Simulation summary

Formula & Space group & Functional & Remark & Result \\
\hline
BiTi$_8$O$_7$(010)/aluminum(100) junction & - & r²SCAN+rVV10 & - & interfacial work of separation 1.51 J/m²; shortest interatomic distance across the interface 2.54 Å; V$_{CPD}$ -1.13 eV \\
CdY/hafnium oxide & - & DFT (r2SCAN) & a learned potential made the glass & work function of the separated electrode 2.97 eV; work of separation with slabs frozen at the interface geometry 3.27 J/m² \\
film of potassium aurate (011) on zinc telluride (110), lattice match 2 & - & r²SCAN+rVV10 with HSE06 band edges & - & valence band offset of KAuO$_2$ with respect to ZnTe -1.42 eV; conduction band offset of KAuO$_2$ with respect to ZnTe -0.554 eV \\
film of iron borate (0001) on distrontium silicide (010) & - & r²SCAN+rVV10 with HSE06 band edges & - & valence band offset of FeBO$_3$ with respect to Sr$_2$Si -2.39 eV; conduction band offset of FeBO$_3$ with respect to Sr$_2$Si 0.550 eV \\
film of gadolinium scandate (100) on lanthanum nitride (100) & - & r²SCAN+rVV10 with HSE06 band edges & 4f levels left out & valence band offset of GdScO$_3$ with respect to LaN -3.00 eV; conduction band offset of GdScO$_3$ with respect to LaN 2.64 eV \\
Fm-3m SrO(100) on Cmc21 SrBi2Ta2O9(100) & - & r²SCAN+rVV10 & - & shortest interatomic distance across the interface 2.13 Å; dipole potential step across the interface -3.54 eV \\
KPrO$_2$(10$\bar{1}$4)/strontium metaniobate (010) junction & - & r²SCAN+rVV10 & - & interfacial work of separation 1.15 J/m²; shortest interatomic distance across the interface 2.03 Å; dipole potential step across the interface -2.21 eV \\
Amm2 BaTiO3(100) on Fm-3m CaF2(111), fit 3 & - & r²SCAN+rVV10 & - & interfacial work of separation 0.587 J/m²; shortest interatomic distance across the interface 2.02 Å; dipole potential step across the interface 0.670 eV \\
VFeSb(110)/indium phosphide (110) junction & - & r²SCAN+rVV10 & - & interfacial work of separation 2.39 J/m²; shortest interatomic distance across the interface 2.19 Å; dipole potential step across the interface -0.0793 eV \\
junction between K$_{0.5}$Na$_{0.5}$TaO$_3$ and strontium hafnate, (001) orientation, at the in-plane lattice constant of KTaO$_3$ & - & a dielectric-dependent hybrid with spin–orbit coupling & this method failed a lab check: barrier for electrons & conduction band offset of SrHfO$_3$ with respect to K$_{0.5}$Na$_{0.5}$TaO$_3$ 2.23 eV \\
caesium cyanate (CsOCN) & Ima2, #46 & DFT (r2SCAN) & - & heat of formation -1.09 eV atom⁻¹ \\
vanadium(100)/δ-NbN(100) junction & - & r²SCAN+rVV10 & - & interfacial work of separation 5.36 J/m²; shortest interatomic distance across the interface 1.97 Å; V$_{CPD}$ 0.490 eV \\